{"compound": "Pr5C2Br8", "space_group": "P-1", "method": "r²SCAN+rVV10", "formation energy [eV per atom]": -1.76}
{"compound": "Sc2Pd8Au", "space_group": "C2/m", "method": "r²SCAN", "average Bader charge of Sc [e]": 1.63, "average Bader charge of Pd [e]": -0.38, "average Bader charge of Au [e]": -0.22}
{"compound": "Y2MgPd4Ge3", "space_group": "P-4m2", "method": "r²SCAN", "interband part of Im ε(ω) at a photon energy of 3 eV": 9.2, "interband part of Im ε(ω) at a photon energy of 5 eV": 6.4}
{"compound": "MoPd12Au3", "space_group": "P4/mmm", "method": "r²SCAN", "magnetization [T]": 0.020, "spin polarization at the Fermi level [%]": -21}
{"compound": "LaGaAl3", "space_group": "I4mm", "method": "r²SCAN", "DOS at E_F [per eV per atom]": 0.50}
{"compound": "CsTlFe2Cl8", "space_group": "C2/m", "method": "r²SCAN+U+rVV10", "electron density-of-states effective mass [mₑ]": 17, "N_C (300 K) [cm⁻³]": 1.8e+21, "E(next same-spin CB) − E(lowest CB) [eV]": 0.00, "valence-band hole effective mass [mₑ]": 6.4, "effective hole mass for density of states calculations [mₑ]": 6.0, "hole effective density of states (Nv) at room temperature [cm⁻³]": 3.7e+20}
{"compound": "LaCu2Si2", "space_group": "I4/mmm", "method": "r²SCAN", "λ_dip (reflectance) [nm]": 570, "dip reflectance [%]": 45}
{"compound": "Ba3Mg2In9", "space_group": "Immm", "method": "r²SCAN", "5p-projected electron count per Ba site in the occupied bands": 5.9, "centre of gravity of the occupied Ba 5p states with respect to the Fermi energy [eV]": -14.03, "5s-projected electron count per In site in the occupied bands": 1.3, "centre of gravity of the occupied In 5s states with respect to the Fermi energy [eV]": -5.64, "5p-projected electron count per In site in the occupied bands": 2.5, "centre of gravity of the occupied In 5p states with respect to the Fermi energy [eV]": -2.55}